Computed values

formula & space group & case & functional & remark & result \\
\hline
MgScCu$_4$ & F$\bar{4}$3m, No. 216 & -1% [111] uniaxial strain & SevenNet-l3i5 (machine-learned potential) & - & frequency of the lowest Γ-point optical mode (negative values denote imaginary frequencies) 90.25 cm^-1 \\
Pd$_2$InF$_8$ & C2/m, No. 12 & +1% [010] uniaxial strain & PET-MAD-S 1.6 (machine-learned potential) & - & frequency of the lowest Γ-point optical mode (negative values denote imaginary frequencies) 70.35 cm^-1 \\
Sn$_3$ZnO$_4$ & Amm2, No. 38 & -1% biaxial strain parallel to (001) & HSE06+D3 & - & frequency of the lowest Γ-point optical mode (negative values denote imaginary frequencies) 77.24 cm^-1 \\
tau-MnAl & - & +1% axial strain along [100] at fixed cross-section & HSE06 & doubtful & frequency of the lowest Γ-point optical mode (negative values denote imaginary frequencies) 247.9 cm^-1 \\
zircon-type YVO$_4$ & - & under +4.5% shear between [001] and [100] & r²SCAN & - & frequency of the lowest Γ-point optical mode (negative values denote imaginary frequencies) 91.59 cm^-1 \\
BeCd$_2$O$_3$ & Imm2, No. 44 & - & r²SCAN & - & frequency of the lowest Γ-point optical mode (negative values denote imaginary frequencies) 66.30 cm^-1 \\
CaReF$_6$ & R$\bar{3}$, No. 148 & (11$\bar{2}$0) biaxial strain, ε$_∥$ = +2%, ε$_⊥$ = 0 & HSE06 & - & frequency of the lowest Γ-point optical mode (negative values denote imaginary frequencies) 45.89 cm^-1 \\
TiSiO$_4$ & I$\bar{4}$m2, No. 119 & - & rigid-ion Morse (force field) & - & frequency of the lowest Γ-point optical mode (negative values denote imaginary frequencies) 249.6 cm^-1 \\
Ag$_2$PbTe$_3$ & Imm2, No. 44 & - & r²SCAN & - & frequency of the lowest Γ-point optical mode (negative values denote imaginary frequencies) 21.97 cm^-1 \\
ScAuO & P4/nmm, No. 129 & - & SevenNet-l3i5+D3(BJ) (machine-learned potential) & doubtful: it relaxed to a cell whose proportions differ from the given one's by over 8% & frequency of the lowest Γ-point optical mode (negative values denote imaginary frequencies) 50.24 cm^-1 \\
BaSrBiF & P4/nmm, No. 129 & at the lattice parameters of BaCaBiF & r²SCAN & - & frequency of the lowest Γ-point optical mode (negative values denote imaginary frequencies) 44.48 cm^-1 \\
B19 TiPd & Pmma, No. 51 & - & EAM (force field) & - & frequency of the lowest Γ-point optical mode (negative values denote imaginary frequencies) 77.61 cm^-1 \\
Ag2NiSn & P4/mmm & - & MACE-MPA-0 (machine-learned potential) & - & frequency of the lowest Γ-point optical mode (negative values denote imaginary frequencies) 60.09 cm^-1 \\
CdCN$_2$ & R$\bar{3}$m, No. 166 & - & r²SCAN & - & frequency of the lowest Γ-point optical mode (negative values denote imaginary frequencies) 194.3 cm^-1; average high-frequency dielectric constant 4.143; long-wavelength refractive index n$_∞$ averaged over polarisation directions 2.035; Δn (n$_e$ − n$_o$) 0.648 \\
Cd$_2$Sb$_2$O$_7$ & C2/m, No. 12 & - & SevenNet-0 (machine-learned potential) & - & frequency of the lowest Γ-point optical mode (negative values denote imaginary frequencies) 66.39 cm^-1 \\
RuPt & P4/mmm, No. 123 & - & LDA & - & frequency of the lowest Γ-point optical mode (negative values denote imaginary frequencies) 164.1 cm^-1 \\